Computed values

r2SCAN+U+rVV10 predicts that Rb4FeTeCl12 (P4/mmm) has an energy of formation of -1.50 eV/atom.

DFT (r2SCAN) gives La2S6ScTi (P2_1/c) a nearest neighbours (Ti–S) of 2.45 Å, a nearest neighbours (Sc–S) of 2.53 Å and a nearest neighbours (La–S) of 2.89 Å.

DFT (r2SCAN) gives Ag3Y2Zn (Fmmm) a states at the Fermi level of 0.71 per eV per atom.

r2SCAN+U predicts that Li2MnO2 (P-3m1) has a largest spin moment within a sphere of 4.28 μB.

DFT (r2SCAN) predicts that BaRhSn5 (P4/mmm) has a unscreened plasma energy of free electrons of 3.54 eV, a least unscreened plasma energy over polarisations of 3.21 eV, a lowest plasmon of 12.73 eV, a plasmonic quality −ε1/ε2 at 633 nm of 0.17, a sunlight absorbed by an opaque piece of 35 % and a daylight through a 10 nm film of 17 %.

DFT (r2SCAN) gives ordered Sr0.5Ca0.5TiGeO5 (P2_1) an elastic constant (C11) of 191 GPa, an elastic constant (C12) of 72.6 GPa, an elastic constant (C13) of 62.9 GPa, an elastic constant (C22) of 271 GPa, an elastic constant (C23) of 76.6 GPa and an elastic constant (C33) of 204 GPa.

DFT (r2SCAN) predicts that B-Ta2O5 (C2/c) has a gap slope with pressure of 26.0 meV/GPa, a calculated gap slope with log volume of -3.36 eV, a calculated least direct gap slope with log volume of -4.09 eV and a hydrostatic bulk modulus of 129 GPa.

DFT (r2SCAN) gives Pd6Sc5Zr (Immm) an electrons per atom (filled shells, Sc 3d) of 1.7, a band centre from the Fermi level (filled shells, Sc 3d) of -2.46 eV, an electrons per atom (filled shells, Zr 4d) of 3.0, a band centre from the Fermi level (filled shells, Zr 4d) of -2.73 eV, an electrons per atom (filled shells, Pd 4d) of 9.3 and a band centre from the Fermi level (filled shells, Pd 4d) of -3.77 eV.